binary-encounter-Bethe (BEB) theory on G0W0 levels//ωB97X-D3(BJ) gives gaseous TiMe3 (name: trimethyltitanium) (remark: not checked against measurements) a maximum total EI cross section of 14.9 Å² and a peak position of the electron-impact ionization cross section of 70 eV.

binary-encounter-Bethe (BEB) theory on G0W0 levels//ωB97X-D3(BJ) predicts that gaseous PHCl (name: chlorohydridophosphorus) (remark: this method missed its lab check) has a maximum total EI cross section of 7.63 Å².

binary-encounter-Bethe (BEB) theory on G0W0 levels//ωB97X-D3(BJ) gives gaseous ScH2(OH) (name: dihydrido(hydroxo)scandium) (remark: not checked against measurements) a maximum total EI cross section of 7.14 Å² and a peak position of the electron-impact ionization cross section of 71 eV.

binary-encounter-Bethe (BEB) theory on Hartree-Fock orbitals with an ωB97M-V threshold predicts that gaseous MgMe(OH) (name: hydroxo(methyl)magnesium) (remark: this method missed its lab check) has a maximum total EI cross section of 7.64 Å².

binary-encounter-Bethe (BEB) theory on G0W0 levels//ωB97X-D3(BJ) predicts that gaseous SiMe3(nBu) (name: butyltrimethylsilane) (remark: this method missed its lab check) has a maximum total EI cross section of 25.2 Å².

binary-encounter-Bethe (BEB) theory on G0W0 levels//ωB97X-D3(BJ) predicts that gaseous WO2(OiPr)2 (name: diisopropoxodioxotungsten) (remark: not checked against measurements) has a maximum total EI cross section of 28.0 Å² and a peak position of the electron-impact ionization cross section of 82 eV.

binary-encounter-Bethe (BEB) theory on G0W0 levels//ωB97X-D3(BJ) gives gaseous TiCl3(NEtMe) (name: trichloro(ethylmethylamido)titanium) (remark: not checked against measurements) a maximum total EI cross section of 24.6 Å² and a peak position of the electron-impact ionization cross section of 72 eV.

binary-encounter-Bethe (BEB) theory on G0W0 levels//ωB97X-D3(BJ) gives gaseous Al(vinyl)2 (name: divinylaluminium) (remark: this method missed its lab check) a maximum total EI cross section of 14.3 Å².

binary-encounter-Bethe (BEB) theory on Hartree-Fock orbitals with an ωB97M-V threshold gives gaseous Si(CF3)4 (name: tetrakis(trifluoromethyl)silane) (remark: this method missed its lab check; its ionization threshold is unsure) a maximum total EI cross section of 18.0 Å².

binary-encounter-Bethe (BEB) theory on Hartree-Fock orbitals with an ωB97M-V threshold predicts that gaseous BCl2(NiPr2) (name: dichloro(diisopropylamino)borane) (remark: this method missed its lab check) has a maximum total EI cross section of 24.8 Å².

binary-encounter-Bethe (BEB) theory on G0W0 levels//ωB97X-D3(BJ) gives gaseous Si(NH2)(NMe2)3 (name: aminotris(dimethylamino)silane) (remark: this method missed its lab check) a maximum total EI cross section of 32.4 Å².

binary-encounter-Bethe (BEB) theory on G0W0 levels//ωB97X-D3(BJ) predicts that gaseous SO3 (name: sulfur trioxide) (remark: this method missed its lab check) has a maximum total EI cross section of 6.53 Å².

binary-encounter-Bethe (BEB) theory on G0W0 levels//ωB97X-D3(BJ) gives gaseous SeOBr2 (name: dibromooxoselenium) (remark: this method missed its lab check) a maximum total EI cross section of 13.5 Å².

binary-encounter-Bethe (BEB) theory on G0W0 levels//ωB97X-D3(BJ) predicts that gaseous Al(NH3) (name: amminealuminium) (remark: this method missed its lab check; a structure keeps a stray imaginary mode) has a maximum total EI cross section of 9.05 Å².

binary-encounter-Bethe (BEB) theory on G0W0 levels//ωB97X-D3(BJ) predicts that gaseous GeF2(OH) (name: difluoro(hydroxo)germanium) (remark: this method missed its lab check) has a maximum total EI cross section of 7.10 Å².

binary-encounter-Bethe (BEB) theory on G0W0 levels//ωB97X-D3(BJ) gives gaseous Si2H3 (name: disilenyl radical) (remark: this method missed its lab check) a maximum total EI cross section of 9.53 Å².